Computed values

Compound, Space group, Case, Functional, Remark, Result
LiZn, -, "(111) thin film, about 14 Å thick, with gallium in place of the outermost zinc", DFT-PBEsol, -, vacuum work function 4.4 eV
Ga2Al2SbAs3, "Cm, No. 8", -, DFT-PBE, -, average electron effective mass 0.05 m0
PbSn, "Cm, No. 8", -, vdW-DF-C09, -, mean atomic volume 39 Å³/atom
tungsten, "Im-3m, No. 229", -, revPBE, -, D(E) averaged from about 0.2 eV below to about 0.2 eV above E_F 0.437 states/eV per atom; average Fermi velocity 8.093 10⁵ m/s
MgAs2O6, "C2/m, No. 12", -, DFT-PBEsol, -, mean atomic volume 12 Å³/atom
Hf2CoAuSn2, R3m, -, MACE-MPA-0 (machine-learned potential), -, mean atomic volume 21 Å³/atom
diamond (carbon), -, "(110) face, film thickness: 15.1 Å, termination: H", HSE06@PBE, -, conduction band minimum below the vacuum level 0.8 eV
Cr3B4 (100) surface, "Immm, No. 71", 5.8 Å thick, DFT (r2SCAN), doubtful, D(E) averaged from about 0.2 eV below to about 0.2 eV above E_F 0.666 states/eV per atom